Simulation summary

transition-state theory on HSE06-D3(BJ)//r²SCAN+rVV10 run on H-covered Si0.5Ge0.5(001)-2×1, coherently strained to Si (−2.0% in-plane strain), reaction H* + H* → H2(g) (recombinative desorption) at the two atoms of one dimer (Si-H and Ge-H), 2.36 nm² surface cell (remark: r2SCAN+rVV10 missed its lab check on barriers; a higher saddle may lie on the way; one random arrangement of the alloy; other bonds change too; the surface rearranged as it relaxed) finished: log k (base 10, s⁻¹), 400 °C = -2.7, log k (base 10, s⁻¹), 600 °C = 1.0, log k (base 10, s⁻¹), 800 °C = 3.4, log k (base 10, s⁻¹), 1000 °C = 5.0
r²SCAN run on O_i in a-In-Zn-O (In:Zn = 1:5), at a site where it rests at charge 0 as a peroxide ion, with O bonded to Zn at 1.99 Å, Zn at 2.01 Å, Zn at 2.30 Å, and O bonded to Zn at 1.96 Å, Zn at 2.05 Å, Fermi level at the conduction band minimum, against ½O2 (remark: a learned potential made the glass; not checked against measurements, and a related check on crystals missed; a single hole may be bound too weakly; one site in one model) finished: formation energy of the defect in the -1 charge state = 0.62 eV